DFT results

At the r2SCAN level, MgF2 (P42/mnm) (rutile-type structure, in tension along [100], other stresses relaxed) shows a minimum Mg–F distance at maximum stress among atoms that are neighbors in the unstrained crystal of 1.97 Å and a length of the longest original Mg–F bond at the stress maximum of 2.29 Å.